First-principles data

Task: estimate the PET-OMAD-S (machine-learned potential) result for Sc2ZrAs2Se2 [Pmmm] (+1% biaxial strain in the (001) plane).
Answer: strain energy 2.945 meV per atom and average in-plane stress (σxx + σyy)/2 (tensile > 0) 2.127 GPa